Calculated properties

Crystal & Symmetry & Functional & Result \\
\hline
Si$_{7}$C(210) surface & P$\bar{4}$3m & r²SCAN & surface energy per unit area 1.33 J m-2 \\
NaCl-type scandium monoselenide & - & r²SCAN & lowest principal value of ρ$_{e}$-ph at 300 K from the r2SCAN functional 55.80 uOhm cm; maximum-to-minimum directional resistivity ratio from the r²SCAN functional 1.00; r2SCAN electron-phonon resistivity at 77 K in the Ziman approximation 11.58 uOhm cm; temperature coefficient of resistivity (TCR) due to electron-phonon scattering at 300 K, calculated with r2SCAN 0.345 % per K; electron transport lifetime τ$_{tr}$ at 300 K (Drude model, r2SCAN) 2.4 fs; r2SCAN plasma frequency 6.01 eV \\
NbNi$_{2}$B$_{2}$ & I4/mmm & r²SCAN & incompressibility 284 GPa \\
Tb10In3Bi3 & P-62m & r²SCAN & photon-energy span of the hyperbolic band 0.00 eV; C* (CIE L*C*h) 2; L* value 74; red–green coordinate a* 0.00; b* (yellowness/blueness) 2; lowest plasma energy ħω_p over all polarisations 1.33 eV \\